Relaxed structures from a DFT study of these cases:
- B on Si's site with added H near the interface of Si3N4 on Si(001)
- B on Si's site near the interface of Si3N4 on Si(001)

They can include metastable forms and reference structures, such as a clean host or a free molecule. Learned potentials proposed many of the starting structures, and made any amorphous part.

A periodic cell (BH19N72Si162, charge -1, net moment 1 μB), relaxed in r2SCAN:
254
Lattice="11.5491 0 0 0 11.5491 0 0.5542 0.4135 28.1478" pbc="T T T"
N 6.858 3.529 0.022
Si 6.567 8.945 0.049
N 11.399 5.026 0.081
N 6.556 10.634 0.116
H 0.124 5.978 0.29
N 4.039 3.933 0.459
N 4.158 0.213 0.566
Si 9.714 0.453 0.802
Si 9.924 4.554 0.981
Si 9.723 8.463 0.972
Si 2.48 3.461 1.146
Si 5.642 3.797 1.216
Si 2.548 11.516 1.238
Si 2.816 7.724 1.331
Si 5.646 11.41 1.413
Si 5.211 7.827 1.546
Si 9.966 2.366 2.222
Si 2.126 5.664 2.352
Si 9.771 6.386 2.377
Si 5.887 5.803 2.515
Si 9.633 10.2 2.485
Si 5.989 1.915 2.579
Si 2.161 9.634 2.58
Si 2.264 1.803 2.703
Si 5.719 9.671 2.93
Si 8.033 2.158 3.728
Si 0.182 6.049 3.71
Si 0.198 2.141 3.794
Si 7.876 6.045 3.778
Si 0.097 9.874 3.778
Si 3.966 5.768 3.894
Si 7.827 9.84 3.957
Si 4.141 1.927 4.056
Si 3.841 9.726 4.222
Si 0.181 4.101 5.12
Si 7.929 4.073 5.127
Si 0.16 0.217 5.205
Si 7.892 0.265 5.231
Si 0.161 7.915 5.161
Si 4.043 3.921 5.309
Si 3.945 7.694 5.332
Si 7.855 7.879 5.255
Si 4.001 0.116 5.494
Si 9.828 4.051 6.531
Si 9.803 0.175 6.613
Si 2.06 4.021 6.576
Si 6.017 4.025 6.571
Si 2.016 7.833 6.63
Si 5.929 7.829 6.612
Si 9.805 7.847 6.583
Si 2.011 0.191 6.697
Si 6.007 0.18 6.689
Si 9.809 2.145 7.932
Si 2.041 2.142 7.996
Si 5.972 2.139 7.989
Si 2.051 5.918 7.977
Si 5.963 5.921 7.973
Si 9.807 5.929 7.968
Si 2.062 9.758 7.985
Si 5.966 9.75 7.981
Si 9.797 9.769 7.967
Si 4.006 2.142 9.31
Si 7.904 2.145 9.33
Si 4.005 5.94 9.302
Si 7.872 5.925 9.343
Si 4.013 9.762 9.315
Si 11.688 2.143 9.363
Si 11.715 5.91 9.367
Si 7.872 9.739 9.355
Si 11.71 9.746 9.365
Si 4.013 0.169 10.608
Si 7.876 0.184 10.623
Si 11.722 0.176 10.65
Si 3.997 4.057 10.703
Si 4.008 7.833 10.709
Si 7.853 4.039 10.76
Si 11.733 4.036 10.783
Si 7.86 7.81 10.752
Si 11.719 7.815 10.753
Si 5.935 0.232 11.947
Si 2.112 0.215 11.985
Si 9.793 11.673 11.974
Si 2.135 4.023 12.149
Si 5.882 4.021 12.103
Si 9.793 4.057 12.104
Si 2.108 7.823 12.124
Si 5.909 7.814 12.114
Si 9.789 7.778 12.113
Si 9.802 2.051 13.287
Si 2.078 9.85 13.33
Si 5.966 9.862 13.274
Si 5.715 2.075 13.421
Si 9.792 9.756 13.355
Si 2.307 2.061 13.455
Si 2.128 5.924 13.595
Si 5.873 5.895 13.566
Si 9.796 5.911 13.599
Si 7.798 2.003 14.512
B 4.022 1.983 14.642
Si 11.778 2.006 14.577
Si 4.045 10.081 14.577
Si 7.856 9.74 14.673
Si 11.709 9.782 14.712
Si 7.802 5.844 14.93
Si 11.758 5.924 14.993
Si 4.007 5.991 15.107
H 4.002 3.147 15.287
Si 7.846 11.718 15.925
Si 4.002 0.458 16.017
Si 4.116 8.266 15.96
Si 11.641 11.726 16.024
Si 7.865 3.729 16.06
Si 11.715 3.777 16.08
Si 7.764 7.873 16.148
Si 11.836 7.983 16.245
Si 3.998 3.986 16.816
H 9.601 9.795 17.154
Si 9.68 0.674 17.282
Si 9.796 3.14 17.275
Si 9.736 8.304 17.304
Si 5.991 11.727 17.342
Si 2.012 0.261 17.368
Si 5.894 8.55 17.45
Si 2.359 8.698 17.383
Si 6.2 3.2 17.645
Si 1.777 3.298 17.735
N 6.011 10.161 18.156
N 2.137 10.269 18.247
N 6.294 1.545 18.453
N 1.621 1.643 18.485
N 2.775 7.437 18.533
N 5.656 7.398 18.739
H 6.407 6.72 18.831
N 9.809 3.995 18.869
N 6.665 4.332 18.941
N 1.326 4.53 18.934
H 11.582 7.187 18.898
H 6.741 10.143 18.878
N 4.021 5.085 19.381
Si 4.182 6.839 19.387
N 11.144 9.891 19.434
Si 9.935 11.155 19.393
Si 1.359 7.341 19.523
Si 9.834 8.712 19.607
Si 8.237 4.065 19.669
Si 11.328 4.248 19.755
Si 1.261 10.158 19.772
Si 0.783 1.366 20.047
N 8.761 10.074 20.121
N 10.673 0.863 20.238
Si 6.43 1.677 20.206
Si 5.38 4.291 20.169
Si 2.465 4.895 20.247
H 10.05 1.646 20.404
N 1.648 8.739 20.534
N 7.834 2.617 20.613
N 5.115 2.699 20.688
N 0.508 2.926 20.653
N 1.748 6.336 20.802
N 1.6 11.537 20.803
H 4.016 10.259 20.859
N 9.307 7.757 20.983
H 6.151 8.684 21.003
N 8.399 5.047 21.086
N 4.157 7.156 21.166
N 10.958 5.067 21.268
N 6.004 0.557 21.498
Si 2.584 7.726 21.516
N 5.781 5.101 21.641
H 6.522 5.789 21.578
Si 8.363 9.215 21.593
Si 9.603 6.149 21.68
N 6.634 9.215 21.727
N 3.099 4.374 21.79
N 4 10.393 21.873
Si 11.257 3.486 22.04
Si 8.308 3.584 21.99
Si 4.898 1.79 22.146
Si 4.29 5.7 22.201
Si 2.663 11.471 22.219
Si 5.712 10.568 22.284
N 3.183 1.573 22.353
N 9.793 2.775 22.378
H 11.6 8.764 22.481
Si 2.515 3.104 22.82
H 11.033 11.565 22.794
N 11.316 7.969 23.044
N 2.422 8.076 23.104
N 0.832 3.039 23.209
N 8.974 9.534 23.227
N 9.299 6.412 23.416
N 7.997 3.802 23.703
N 5.451 2.027 23.806
Si 9.827 8.08 23.828
N 2.11 10.835 23.798
N 10.902 11.517 23.805
N 8.232 0.938 23.851
Si 9.113 2.408 23.899
N 4.228 5.941 23.905
Si 1.115 7.428 23.925
N 6.063 10.816 23.994
N 1.368 5.784 24.079
H 4.449 7.918 24.225
Si 9.238 11.074 24.174
Si 2.681 9.244 24.309
Si 6.597 0.875 24.437
N 3.095 3.526 24.357
H 0.606 5.271 24.515
Si 8.399 5.32 24.476
Si 2.834 5.197 24.737
N 4.315 8.816 24.679
Si 11.993 2.74 24.833
Si 0.81 11.535 24.768
N 7.049 6.294 24.878
Si 5.502 5.634 25.012
N 10.287 2.506 25.066
Si 4.474 2.788 25.06
N 1.416 8.43 25.319
Si 5.57 9.762 25.28
N 1.304 1.482 25.524
N 10.107 8.392 25.55
N 5.244 4.132 25.783
N 8.817 10.831 25.85
N 11.953 4.082 25.893
N 9.119 4.876 26.007
N 11.9 10.71 26.141
N 6.583 1.001 26.18
Si 10.314 3.717 26.247
N 3.933 1.724 26.305
N 6.991 8.834 26.27
Si 11.674 9.032 26.26
Si 6.775 7.072 26.437
Si 8.826 9.219 26.352
N 2.819 5.332 26.476
N 4.752 10.573 26.507
N 5.198 6.513 26.56
Si 2.314 1.712 26.936
Si 5.042 0.625 26.996
H 4.054 10.025 26.994
Si 8.008 11.932 27.029
Si 4.447 5.056 27.066
Si 1.421 4.572 27.154
H 10.272 3.247 27.628
Si 8.588 5.077 27.68
N 7.799 6.579 27.678
Si 12.002 11.074 27.823
N 9.043 1.322 27.892
N 2.064 3.178 27.928
H 2.988 8.321 28.046
N 11.608 9.243 28.023
N 2.043 11.88 27.988
H 7.752 2.975 28.118
H 8.386 7.308 28.073
N 8.848 8.998 28.06

A periodic cell (BH19N72Si162, charge -1, net moment 1 μB), relaxed in r2SCAN:
254
Lattice="11.5491 0 0 0 11.5491 0 0.5542 0.4135 28.1478" pbc="T T T"
N 6.866 3.533 0.033
Si 6.571 8.949 0.046
N 11.408 5.029 0.087
N 6.567 10.637 0.127
H 0.119 5.99 0.276
N 4.042 3.942 0.465
N 4.164 0.22 0.575
Si 9.721 0.459 0.8
Si 9.931 4.56 0.982
Si 9.727 8.468 0.973
Si 2.484 3.467 1.146
Si 5.644 3.804 1.218
Si 2.554 11.523 1.242
Si 2.818 7.733 1.334
Si 5.653 11.415 1.417
Si 5.215 7.838 1.55
Si 9.97 2.373 2.221
Si 2.128 5.673 2.352
Si 9.774 6.392 2.379
Si 5.887 5.814 2.516
Si 9.635 10.206 2.486
Si 5.992 1.923 2.58
Si 2.165 9.644 2.585
Si 2.269 1.813 2.706
Si 5.72 9.681 2.937
Si 8.035 2.172 3.728
Si 0.184 6.064 3.712
Si 0.202 2.157 3.793
Si 7.876 6.058 3.779
Si 0.098 9.889 3.779
Si 3.967 5.781 3.897
Si 7.829 9.854 3.961
Si 4.144 1.94 4.059
Si 3.843 9.742 4.229
Si 0.179 4.117 5.12
Si 7.926 4.087 5.125
Si 0.161 0.235 5.2
Si 7.889 0.282 5.228
Si 0.159 7.933 5.16
Si 4.043 3.936 5.31
Si 3.946 7.709 5.332
Si 7.854 7.892 5.255
Si 4 0.133 5.499
Si 9.823 4.07 6.529
Si 9.802 0.199 6.603
Si 2.058 4.041 6.574
Si 6.015 4.041 6.57
Si 5.929 7.848 6.612
Si 2.015 7.857 6.628
Si 9.802 7.866 6.583
Si 2.007 0.216 6.695
Si 6.008 0.201 6.689
Si 9.803 2.164 7.93
Si 2.033 2.164 7.999
Si 5.967 2.158 7.992
Si 2.046 5.94 7.974
Si 5.96 5.939 7.973
Si 9.804 5.946 7.968
Si 2.057 9.785 7.983
Si 5.964 9.773 7.978
Si 9.791 9.798 7.959
Si 3.999 2.167 9.312
Si 7.899 2.164 9.331
Si 7.869 5.944 9.342
Si 4 5.965 9.299
Si 4.012 9.799 9.308
Si 11.678 2.164 9.362
Si 11.711 5.928 9.367
Si 7.87 9.776 9.351
Si 11.699 9.778 9.355
Si 4.004 0.199 10.615
Si 7.855 0.214 10.638
Si 11.712 0.199 10.649
Si 3.987 4.082 10.701
Si 7.863 7.847 10.729
Si 11.703 7.847 10.731
Si 4 7.87 10.69
Si 7.848 4.057 10.757
Si 11.729 4.052 10.784
Si 2.098 0.259 11.989
Si 5.915 0.293 11.976
Si 9.783 11.694 11.973
Si 5.877 4.047 12.099
Si 9.787 4.071 12.105
Si 9.781 7.8 12.104
Si 2.087 7.875 12.091
Si 5.914 7.869 12.076
Si 2.128 4.045 12.154
Si 9.793 2.067 13.294
Si 2.075 9.886 13.324
Si 5.953 9.901 13.273
Si 9.788 9.774 13.352
Si 2.322 2.088 13.484
Si 5.669 2.133 13.474
Si 2.113 5.986 13.544
Si 5.881 5.957 13.509
Si 9.788 5.932 13.592
Si 7.781 2.023 14.513
Si 11.77 2.024 14.582
Si 4.037 10.103 14.59
B 4.01 2.104 14.727
Si 7.849 9.757 14.665
Si 11.705 9.799 14.709
Si 7.785 5.866 14.908
Si 11.75 5.937 14.977
Si 4.013 6.012 14.988
H 2.205 4.069 15.18
Si 3.494 3.738 15.927
Si 4.114 8.256 15.932
Si 7.839 11.73 15.923
Si 4.008 0.496 16.011
Si 11.637 11.74 16.024
Si 7.841 3.75 16.052
Si 11.652 3.789 16.089
Si 7.764 7.884 16.136
Si 11.834 7.991 16.233
H 9.601 9.795 17.148
Si 9.671 0.681 17.285
Si 9.752 3.151 17.278
Si 9.737 8.305 17.301
Si 2.016 0.258 17.368
Si 5.885 8.531 17.436
Si 2.369 8.681 17.377
Si 5.99 11.713 17.354
Si 6.248 3.134 17.688
Si 1.747 3.285 17.707
N 6.006 10.137 18.146
N 2.139 10.257 18.235
N 6.364 1.492 18.496
N 1.607 1.629 18.486
N 2.783 7.426 18.53
N 5.662 7.372 18.718
H 6.391 6.665 18.762
N 9.812 3.991 18.879
N 1.345 4.515 18.938
H 11.593 7.178 18.898
H 6.727 10.117 18.877
N 6.686 4.31 18.96
N 4.038 5.08 19.427
Si 4.192 6.814 19.383
N 11.146 9.889 19.432
Si 9.933 11.153 19.397
Si 1.371 7.326 19.523
Si 9.838 8.708 19.609
Si 8.252 4.057 19.691
Si 11.344 4.24 19.754
Si 1.267 10.149 19.765
Si 0.781 1.355 20.047
N 8.762 10.067 20.126
Si 6.461 1.657 20.242
Si 5.387 4.277 20.174
Si 2.489 4.882 20.247
N 10.67 0.852 20.255
H 10.05 1.635 20.427
N 1.654 8.731 20.532
N 7.854 2.609 20.644
N 5.135 2.678 20.698
N 0.508 2.914 20.658
N 1.766 6.327 20.804
N 1.607 11.527 20.802
H 4.022 10.23 20.875
N 9.318 7.754 20.99
N 8.411 5.045 21.106
H 6.142 8.646 21.05
N 4.177 7.162 21.17
N 10.972 5.063 21.271
N 6.021 0.546 21.531
Si 2.599 7.72 21.513
H 6.536 5.767 21.593
Si 8.368 9.208 21.596
N 5.795 5.079 21.66
Si 9.618 6.145 21.686
N 6.639 9.204 21.745
N 3.103 4.365 21.805
N 4.006 10.386 21.885
Si 11.266 3.484 22.044
Si 8.315 3.587 22.012
Si 4.904 1.783 22.156
Si 4.303 5.694 22.197
Si 2.667 11.466 22.218
Si 5.718 10.557 22.299
N 3.189 1.565 22.365
N 9.804 2.783 22.403
H 11.606 8.754 22.47
Si 2.522 3.099 22.828
H 11.037 11.57 22.8
N 11.323 7.971 23.047
N 2.428 8.076 23.103
N 0.838 3.033 23.217
N 8.98 9.534 23.235
N 9.311 6.41 23.426
N 8.003 3.801 23.726
N 5.456 2.026 23.819
Si 9.834 8.08 23.83
N 2.114 10.834 23.803
N 10.908 11.52 23.811
N 8.238 0.938 23.864
Si 9.121 2.409 23.916
N 4.236 5.941 23.907
Si 1.123 7.426 23.922
N 6.068 10.812 24.011
N 1.374 5.783 24.081
H 4.451 7.916 24.239
Si 9.244 11.074 24.179
Si 2.684 9.243 24.307
Si 6.601 0.873 24.444
N 3.099 3.523 24.37
H 0.61 5.27 24.51
Si 8.409 5.322 24.484
Si 2.842 5.198 24.735
N 4.315 8.815 24.693
Si 11.998 2.739 24.839
Si 0.818 11.535 24.77
N 7.058 6.296 24.889
Si 5.509 5.635 25.013
N 10.292 2.5 25.086
Si 4.481 2.791 25.067
N 1.421 8.427 25.32
Si 5.569 9.762 25.292
N 1.309 1.482 25.533
N 10.114 8.393 25.556
N 5.251 4.136 25.791
N 11.96 4.083 25.897
N 8.826 10.832 25.859
N 9.13 4.881 26.02
N 11.91 10.709 26.145
N 6.589 1 26.19
N 3.939 1.728 26.316
Si 10.322 3.719 26.256
N 6.995 8.835 26.286
Si 11.681 9.031 26.26
Si 6.78 7.071 26.445
Si 8.835 9.22 26.357
N 2.825 5.336 26.478
N 4.759 10.572 26.526
N 5.203 6.518 26.566
Si 2.319 1.716 26.939
Si 5.048 0.628 27.002
H 4.044 10.034 26.997
Si 8.014 11.934 27.033
Si 4.451 5.062 27.067
Si 1.427 4.577 27.154
H 10.287 3.259 27.642
Si 8.594 5.082 27.686
N 7.8 6.581 27.692
Si 12.009 11.075 27.823
N 9.044 1.33 27.9
N 2.067 3.183 27.935
N 11.614 9.246 28.028
N 2.048 11.884 27.996
H 7.757 2.978 28.127
H 8.392 7.311 28.079
H 2.992 8.331 28.051
N 8.853 8.998 28.067

A periodic cell (BH19N72Si162, charge -1, net moment 1 μB), relaxed in r2SCAN:
254
Lattice="11.5491 0 0 0 11.5491 0 0.5542 0.4135 28.1478" pbc="T T T"
N 6.863 3.529 0.031
Si 6.566 8.943 0.041
N 11.404 5.023 0.088
N 6.559 10.632 0.121
H 0.119 5.982 0.28
N 4.039 3.935 0.465
N 4.159 0.214 0.572
Si 9.716 0.452 0.802
Si 9.925 4.554 0.978
Si 9.721 8.463 0.97
Si 2.481 3.46 1.147
Si 5.643 3.799 1.218
Si 2.549 11.517 1.24
Si 2.816 7.724 1.338
Si 5.649 11.409 1.413
Si 5.214 7.831 1.549
Si 9.965 2.366 2.222
Si 2.125 5.665 2.358
Si 9.77 6.385 2.38
Si 5.886 5.807 2.52
Si 9.633 10.197 2.489
Si 5.989 1.916 2.58
Si 2.163 9.637 2.587
Si 2.265 1.805 2.708
Si 5.719 9.674 2.935
Si 8.032 2.163 3.732
Si 0.18 6.055 3.719
Si 0.197 2.147 3.797
Si 7.875 6.051 3.786
Si 0.096 9.878 3.784
Si 3.966 5.773 3.903
Si 7.827 9.843 3.964
Si 4.142 1.93 4.062
Si 3.843 9.733 4.23
Si 0.176 4.106 5.128
Si 7.924 4.078 5.132
Si 0.158 0.224 5.207
Si 7.888 0.27 5.23
Si 0.156 7.923 5.17
Si 4.043 3.926 5.315
Si 3.946 7.701 5.339
Si 7.853 7.884 5.266
Si 4.002 0.123 5.503
Si 9.82 4.058 6.539
Si 9.797 0.184 6.613
Si 2.058 4.03 6.581
Si 6.014 4.031 6.579
Si 2.015 7.846 6.637
Si 5.927 7.837 6.625
Si 9.801 7.859 6.599
Si 2.008 0.204 6.699
Si 6.011 0.188 6.693
Si 9.799 2.148 7.939
Si 5.973 2.144 7.997
Si 2.037 2.151 8.004
Si 2.047 5.928 7.983
Si 5.955 5.928 7.987
Si 9.799 5.935 7.98
Si 2.061 9.775 7.993
Si 5.967 9.764 7.991
Si 9.79 9.789 7.985
Si 7.898 2.15 9.347
Si 4.007 2.151 9.314
Si 3.996 5.951 9.319
Si 4.016 9.79 9.321
Si 11.679 2.144 9.364
Si 7.864 5.929 9.359
Si 11.71 5.916 9.374
Si 7.864 9.758 9.382
Si 11.71 9.776 9.374
Si 4.014 0.19 10.629
Si 7.856 0.204 10.662
Si 11.735 0.197 10.679
Si 3.987 4.056 10.71
Si 11.69 7.835 10.739
Si 3.996 7.863 10.707
Si 7.84 4.044 10.776
Si 11.714 4.03 10.781
Si 7.849 7.82 10.763
Si 2.128 0.268 12.03
Si 5.914 0.282 12.005
Si 9.793 11.683 11.986
Si 2.112 3.989 12.136
Si 5.869 4.024 12.126
Si 9.786 4.059 12.113
Si 5.897 7.828 12.123
Si 9.78 7.786 12.122
Si 2.073 7.881 12.092
H 3.706 6.074 12.78
Si 9.802 2.056 13.302
Si 2.078 9.875 13.337
Si 5.961 9.877 13.286
Si 9.792 9.762 13.366
Si 2.346 2.101 13.543
Si 5.67 2.124 13.513
Si 2.256 5.933 13.508
Si 5.872 5.904 13.581
Si 9.824 5.916 13.605
Si 7.794 2.019 14.523
Si 11.782 2.018 14.588
Si 4.043 10.048 14.597
Si 7.855 9.746 14.681
Si 11.712 9.787 14.716
B 4.017 2.142 14.819
Si 7.824 5.84 14.926
Si 11.802 5.92 14.984
Si 4.058 5.857 15.184
Si 7.845 11.726 15.93
Si 4.005 0.452 16.014
Si 4.127 8.207 15.963
Si 11.651 11.729 16.028
Si 7.879 3.733 16.078
Si 11.741 3.784 16.095
Si 7.775 7.868 16.147
Si 11.862 7.978 16.238
Si 4.009 3.565 16.399
H 9.635 9.786 17.131
Si 9.688 0.679 17.279
Si 9.813 3.154 17.267
Si 9.754 8.295 17.294
Si 2.382 8.681 17.391
Si 5.987 11.717 17.35
Si 2.026 11.795 17.377
Si 5.9 8.533 17.455
Si 6.165 3.193 17.618
Si 1.848 3.283 17.71
N 6.019 10.146 18.154
N 2.147 10.252 18.248
N 6.29 1.534 18.453
N 1.632 1.626 18.481
N 2.787 7.434 18.55
H 6.397 6.677 18.796
N 5.673 7.39 18.753
N 9.823 3.993 18.864
N 6.656 4.322 18.927
N 1.367 4.51 18.927
H 11.596 7.177 18.899
H 6.747 10.13 18.878
N 4.037 5.099 19.434
Si 4.197 6.83 19.403
N 11.151 9.889 19.43
Si 9.942 11.154 19.389
Si 1.37 7.33 19.533
Si 8.237 4.059 19.649
Si 9.843 8.709 19.6
Si 11.355 4.24 19.74
Si 1.268 10.148 19.773
Si 0.792 1.359 20.037
N 8.767 10.07 20.114
N 10.68 0.857 20.239
Si 6.43 1.677 20.199
Si 5.387 4.295 20.173
Si 2.49 4.888 20.25
H 10.059 1.642 20.401
N 1.646 8.732 20.546
N 7.838 2.614 20.602
N 0.517 2.917 20.648
N 5.121 2.699 20.694
N 1.76 6.327 20.811
N 1.607 11.529 20.802
H 4.013 10.234 20.871
N 9.317 7.756 20.979
H 6.151 8.672 21.014
N 8.405 5.043 21.069
N 4.172 7.168 21.186
N 10.968 5.061 21.257
N 6.009 0.557 21.501
Si 2.592 7.719 21.523
H 6.53 5.788 21.595
Si 8.368 9.212 21.584
N 5.797 5.091 21.66
Si 9.61 6.142 21.665
N 6.64 9.215 21.726
N 3.102 4.369 21.807
N 4.003 10.389 21.881
Si 11.262 3.482 22.03
Si 8.31 3.585 21.976
Si 4.901 1.791 22.145
Si 4.3 5.695 22.202
Si 2.666 11.468 22.219
Si 5.717 10.568 22.281
N 3.187 1.569 22.36
N 9.796 2.775 22.372
H 11.605 8.748 22.466
Si 2.517 3.101 22.825
H 11.036 11.563 22.796
N 11.32 7.969 23.048
N 2.423 8.073 23.111
N 0.831 3.035 23.209
N 8.976 9.534 23.225
N 9.298 6.409 23.407
N 8 3.803 23.694
N 5.452 2.026 23.811
Si 9.827 8.077 23.82
N 2.111 10.835 23.803
N 10.903 11.516 23.806
N 8.233 0.937 23.853
Si 9.114 2.41 23.89
N 4.229 5.937 23.911
Si 1.116 7.425 23.928
N 6.065 10.814 23.996
N 1.367 5.783 24.087
H 4.449 7.918 24.23
Si 9.239 11.073 24.171
Si 2.68 9.243 24.31
Si 6.598 0.874 24.437
N 3.089 3.52 24.369
H 0.602 5.268 24.513
Si 8.399 5.319 24.466
Si 2.834 5.194 24.738
N 4.313 8.814 24.689
Si 11.993 2.738 24.831
Si 0.811 11.533 24.768
N 7.05 6.292 24.881
Si 5.503 5.63 25.013
N 10.285 2.505 25.062
Si 4.474 2.787 25.062
N 1.416 8.428 25.325
Si 5.568 9.764 25.279
N 1.301 1.481 25.53
N 10.106 8.389 25.549
N 5.246 4.129 25.789
N 11.952 4.077 25.898
N 8.819 10.829 25.851
N 9.117 4.876 26.004
N 11.899 10.708 26.143
N 6.585 0.999 26.184
Si 10.311 3.715 26.242
N 3.933 1.723 26.311
N 6.991 8.832 26.278
Si 11.673 9.03 26.257
Si 6.776 7.068 26.438
Si 8.829 9.217 26.35
N 2.82 5.33 26.481
N 4.757 10.571 26.516
N 5.201 6.51 26.566
Si 2.313 1.711 26.937
Si 5.044 0.625 26.997
H 4.046 10.028 26.987
Si 8.009 11.93 27.028
Si 4.447 5.055 27.067
Si 1.421 4.57 27.154
H 10.261 3.248 27.625
Si 8.59 5.077 27.675
N 7.798 6.577 27.684
Si 12.003 11.071 27.822
N 9.041 1.319 27.899
N 2.063 3.177 27.935
N 11.608 9.242 28.026
N 2.043 11.878 27.994
H 7.754 2.974 28.125
H 8.391 7.306 28.071
H 2.987 8.32 28.055
N 8.849 8.995 28.061
